| compound | symmetry | system | theory | remark | result | measured |
|---|---|---|---|---|---|---|
| Zr4Ni2N | Fd-3m, no. 227 | - | DFT-PBEsol | - | cell volume per atom 15.7 Å³ per atom | - |
| Bi11CrF36 | C2, no. 5 | - | r2SCAN0 | - | cell volume per atom 12.9 Å³ per atom | - |
| Y12Si5S28 | P1 | - | hybrid DFT (HSE06) | - | computed band-gap energy 2.68 eV | Y6Si2.5S14 (alloy, hexagonal, P63): band gap = 2.4 eV |
| Ba2ZnWO6 | Fm-3m, no. 225 | - | r2SCAN+rVV10 | - | bulk modulus 149 GPa | - |
| LiAlSe2 | Pna21, no. 33 | - | DD-r2SCANH with spin-orbit coupling | - | difference between the lowest direct and fundamental band gaps (E_dir − Eg) in DD-r2SCANH 0.00 eV | - |
| PrCoSbH | P4/nmm, no. 129 | (101) surface | DFT (r2SCAN) | - | E_vac − EF 4.19 eV | - |
| PbTi3O7 | P21/m, no. 11 | - | hybrid DFT (HSE06) | - | computed Eg (direct) 3.79 eV; computed E_gap with SO coupling 3.42 eV; crystallographic density Dx 5.77 g/cm^3; E_hull (compound itself excluded from the hull) -3 meV per atom | density = 5.79 g/cm³ (monoclinic) |
| Bi2SbTe | R-3m | - | DFT (r2SCAN) | - | bulk modulus 54 GPa | - |
| LiGe2N3 | Cmc21, no. 36 | - | the study of doping limits (r2SCAN+rVV10, against HSE06's band edges) | - | n-type Fermi-level pinning position below the conduction band edge 0.51 eV; Fermi-level limit for hole doping, measured upward from the top of the valence band 1.54 eV; higher of the two doping limits, each measured into the gap from its band edge 1.54 eV | - |
| Bi8NiSi7O28 | P1 | - | DFT (r2SCAN) | - | cell volume per atom 13.6 Å³ per atom | - |
| BaLa2Sc2O7 | I4/mmm | (110) surface | DFT (r2SCAN) | - | surface formation energy 1.18 J/m2 | - |
| HfNb3C4 | Pm-3m, no. 221 | S at an interstitial site | DFT (r2SCAN) | with one C atom pushed out of its site | effective volume of one added sulfur atom 23.8 Å3 | - |